DFT results

* In6P2As3Sb (Pmm2): GFN1-xTB (tight binding) volume per atom 28.4 A^3/atom
* Hf5Fe4Zn (P4/mmm): DFT (r2SCAN) (remark: doubtful) mean density of states in a window of roughly ±0.2 eV centred on EF 0.240 states/eV per atom
* CrPd4 (I4/m), (001) facet, 5.8-Å-thick slab: hybrid DFT (HSE06) (remark: not the ground state) mean density of states in a window of roughly ±0.2 eV centred on EF 0.375 states/eV per atom, spin polarisation near the Fermi level 35.56 %, maximum atom-resolved spin moment 3.786 μB
* TaVMoC2 (R3m), (11-20) facet, 9.1-Å-thick slab: optB88-vdW WF 4.20 eV